tetragonal AgIn2Sn (P4mm, #99) by PBEsol (remark: doubtful) → average band velocity magnitude at EF 8.666 10⁵ m/s
tetragonal Hf2ZnCd (P4/mmm, #123) by LDA → average band velocity magnitude at EF 3.722 10⁵ m/s
Nb2Ag (I4/mmm) by r2SCAN (remark: doubtful) → average band velocity magnitude at EF 5.376 10⁵ m/s
rhombohedral Sr2NiCu (R3m, #160), on the lattice of Sr2AuCu by rSCAN (remark: doubtful) → average band velocity magnitude at EF 3.887 10⁵ m/s
tetragonal AlGa2Ge (P4/mmm, #123) by OFR2 (remark: doubtful) → average band velocity magnitude at EF 11.60 10⁵ m/s
cubic NiF3 (Pm-3m, #221), on the lattice of TiF3 by r2SCAN+rVV10 → average band velocity magnitude at EF 1.368 10⁵ m/s, spin polarisation near the Fermi level -71.29 %
AuIn2 (P4/mmm), on the lattice of PdIn2 by r2SCAN (remark: doubtful) → average band velocity magnitude at EF 11.24 10⁵ m/s
tetragonal VNi2Ag (P4/mmm, #123) by r2SCAN+rVV10 (remark: doubtful) → average band velocity magnitude at EF 3.045 10⁵ m/s
tetragonal Mg2AuRh (P4/mmm, #123) by PBEsol (remark: doubtful) → average band velocity magnitude at EF 6.138 10⁵ m/s
cubic MgZr3 (Pm-3m, #221) by HISS+SOC (remark: doubtful) → average band velocity magnitude at EF 1.945 10⁵ m/s
orthorhombic LuSi (Cmcm, #63) by optB88-vdW (remark: doubtful) → average band velocity magnitude at EF 4.987 10⁵ m/s
orthorhombic NbAu (Pmma, #51) by MS-B86bl (remark: doubtful) → average band velocity magnitude at EF 4.251 10⁵ m/s